First-principles data

| Crystal | Case | Method | Remark | Result |
|---|---|---|---|---|
| solid Mg(C11H25N2Si)2 (C11H25N2Si has SMILES CC(C)[N-][Si](C)(C)CN1CCCCC1) | molecular crystal, space group P21/c, 4 formula units per primitive cell | r2SCAN+rVV10//rev-vdW-DF2 | the same calculation in rev-vdW-DF2 missed its lab check on differences between like compounds | E$_{sub}$ (no ZPE or thermal corrections) 148.8 kJ mol⁻¹; Δ$_{sub}$H at 298 K (approximated by static Δ$_{sub}$E − 2RT) 143.8 kJ mol⁻¹ |
| outward hopping of S atoms at the stepped (211) facet of Rh | 1.4 S atoms/nm², from its most stable site 2.15 to 4.3 Å deep to that up to 2.15 Å deep | r2SCAN+rVV10 on rescaled rev-vdW-DF2 geometries | not checked against measurements; the slab may have a lower magnetic state; metastable, as a structure with a displaced host atom lies lower; the saddle leads to a state with a displaced host atom; not the effective barrier, as the route passes a lower minimum that would trap the atom | transition-state energy relative to the initial state, excluding zero-point energy 0.32 eV |
| bare monoclinic HfO2(001) | C atom (in C4F4; bonded to 2 C, and to Hf of the surface) of reacted hexafluorobutadiene (split into C4F4 (on Hf and O) and 2 × F (on Hf)), coverage 0.95 per nm² | r2SCAN ΔSCF on r2SCAN+rVV10 geometries | not checked against measurements; the surface is metastable, as it has a lower form; other products may be lower; less sure, as electrons probably drifted into a level that the hole pulls down | ΔE$_{B}$(C 1s) relative to C(2 C, F) in gaseous C$_{4}$F$_{6}$ -4.12 eV; final-state (screening) part of the C 1s shift (relative to C bonded to 2 C and F in gaseous C4F6) -2.19 eV |
| second transition state in the aqueous cleavage of the Si-N bond of Si(OH)-NH at a corner of the cage Si4(NH)6, whose other corners bear H (a cluster model of silicon nitride) by F⁻ | 3 further explicit waters, etchant at 1 mol/L, associative path; at this point: Si-N breaks and 2 H transfers | B3LYP-D4/C-PCM | - | Si–N_LG distance (LG: leaving group) 1.975 angstrom; absolute value of the imaginary frequency 1042 cm-1 |
| amorphous Ga-Zn oxide (Ga:Zn = 5:1) | O atom (bonded to 2 Ga and 2 Zn at 1.86 to 2.16 Å), defect-free, quenched sample 8 | r2SCAN with semicore states | such values missed their lab check; a learned potential made the glass | oxygen-17 quadrupolar coupling C_Q 2.56 MHz |
| amorphous Ga-Zn mixed oxide with a molar Ga-to-Zn ratio of 1:1 | O atom (bonded to 1 Ga and 3 Zn at 1.84 to 2.10 Å), defect-free, quenched sample 6 | r2SCAN with semicore states | such values missed their lab check; a learned potential made the glass | oxygen-17 quadrupolar coupling C_Q -1.49 MHz |
| elementary step *CHNH$_{2}$ → *CNH$_{2}$ + *H on tetragonal-phase MoSi$_{2}$(110) with mixed Mo/Si termination | - | harmonic transition-state theory on r2SCAN+rVV10//rev-vdW-DF2 | the same calculation in rev-vdW-DF2 missed its lab check on barriers | log10 k$_{fwd}$ (s⁻¹) at 200 °C 9.6; log10 k$_{fwd}$ (s⁻¹) at 300 °C 10.2; log10 k$_{fwd}$ (s⁻¹) at 400 °C 10.7; log10 of the site-normalized backward rate constant in s⁻¹ at unit coverages, 300 °C 5.9 |
| O_i near the SiO$_{2}$/GaN interfaces (polar faces of GaN) | 3.0 Å into the GaN from interface 1, the Ga face, (0001), of GaN against SiO2, bonded to 4 Ga at charge +2, bonded to 3 Ga + 1 N at charge 0, Fermi level at the VBM of GaN, against O2 molecules | HISS | one site in one model; includes a wider rearrangement of the stack; the defect moves or rebonds away from this site; not checked against measurements | defect formation energy in charge state +2 -3.19 eV; defect formation energy in charge state +1 -1.44 eV |